{"compound": "NbMnPd₁₄", "space_group": "P4/mmm", "system": "Ag substitutional on Pd (site 1 of 5), 1 in 28", "method": "DFT (r2SCAN)", "near-Fermi-level density of states (DOS, window half-width ≈ 0.4 eV) [states/eV per atom]": 0.879, "spin polarisation in the vicinity of the Fermi level [%]": -6.47, "M_tot per cell [Bohr magnetons]": 9.898, "largest local magnetic moment (spin contribution) [Bohr magnetons]": 4.098}
{"compound": "TaWV₂S₈", "space_group": "P6̄m2", "system": "P substitutional on S (site 4 of 4), 1 in 24", "method": "r2SCAN+D3(BJ)", "remark": "doubtful: it includes the strain energy of another functional's geometry", "substitutional energy [eV]": 1.93}
{"compound": "Y₂ZnO₄", "space_group": "C2/m", "system": "Hf substitutional on Y (site 2 of 2), 1 in 8", "method": "hybrid DFT (HSE06)", "calculated largest gap near EF [eV]": 2.329, "calculated energy of the lowest unoccupied state relative to the highest occupied state [eV]": 0.998, "M_tot per cell [Bohr magnetons]": 1, "largest local magnetic moment (spin contribution) [Bohr magnetons]": 0.052}
{"compound": "BeP₂ (beryllium diphosphide)", "space_group": "C2/c", "system": "Cl substitutional on Be (site 2 of 2), 1 in 8", "method": "vdW-DF3-opt1", "remark": "doubtful: it includes the strain energy of another functional's geometry", "substitutional energy [eV]": 2.73}
{"compound": "FePt₂Cu", "space_group": "Pmmm", "system": "Ni substitutional on Fe, 1 in 8", "method": "DFT (PBEsol)", "near-Fermi-level density of states (DOS, window half-width ≈ 0.4 eV) [states/eV per atom]": 0.807, "spin polarisation in the vicinity of the Fermi level [%]": -3.88, "M_tot per cell [Bohr magnetons]": 3.923, "largest local magnetic moment (spin contribution) [Bohr magnetons]": 3.175}
{"compound": "CsBiSSe", "space_group": "R3m", "method": "MACE-MPA-0 (machine-learned potential)", "compression modulus [GPa]": 33}
{"compound": "Cd2Ta2O7", "space_group": "C2/m", "method": "SevenNet-0 (machine-learned potential)", "E_form [eV/atom]": -2.26}
{"compound": "WTa4Nb2", "space_group": "Cm", "method": "TM", "remark": "doubtful: it includes the strain energy of another functional's geometry", "mixing energy relative to WNb₆ and WTa₆ in the C2/m structure [meV/atom]": -2.203}
{"compound": "In2Ga4As5Sb", "space_group": "C2", "system": "neutral As interstitial, 24-atom cell, from the pure elements", "method": "SOGGA", "remark": "doubtful: it includes the strain energy of another functional's geometry", "energy of formation [eV]": 2.20}
{"compound": "ordered Si₀.₅Ge₀.₂₅Sn₀.₂₅", "space_group": "I2₁2₁2₁", "system": "neutral antisite Si on the Sn sublattice, 32-atom cell, from the pure elements", "method": "r2SCAN-L", "remark": "doubtful: it includes the strain energy of another functional's geometry", "energy of formation [eV]": -0.18}
{"compound": "V₄C₂Si", "space_group": "Cmcm", "system": "neutral vacancy on the vanadium sublattice (3-fold site), 42-atom cell, from the pure elements", "method": "hybrid DFT (HSE06)", "remark": "doubtful: it includes the strain energy of another functional's geometry", "energy of formation [eV]": 3.64}
{"compound": "Pt₄PdCu₇", "space_group": "P3̄m1", "system": "Cd substitutional on Cu (site 1 of 4), 3.57% Cd", "method": "DFT (PBEsol)", "near-Fermi-level density of states (DOS, window half-width ≈ 0.4 eV) [states/eV per atom]": 0.412}
{"compound": "Y₂Ge₃", "space_group": "Immm", "system": "(001) slab, 8.3 Å film", "method": "DFT (r2SCAN)", "near-Fermi-level density of states (DOS, window half-width ≈ 0.2 eV) [states/eV per atom]": 0.565}
{"compound": "Mg₃Si₂", "system": "thin film exposing the (100) face, about 8 Å thick, with In for the outermost Mg", "method": "DFT (PBEsol)", "calculated band-gap energy [eV]": 0.00}
{"compound": "Sr3SiCl2", "space_group": "C2/m", "system": "S substituting for Cl, 1 in 10", "method": "DFT (r2SCAN)", "unit cell dimension a [Å]": 7.612, "unit cell dimension b [Å]": 13.54, "lattice parameter c [Å]": 4.436, "average bond length at the dopant site (6 nearest neighbors) [Å]": 3.056, "ΔV/V (per-atom volumes) [%]": -1.291}
{"compound": "Mo₄AlS₈", "space_group": "I4̄m2", "system": "(001) slab, 14.5 Å film", "method": "DFT (LDA)", "work function φ [eV]": 5.21}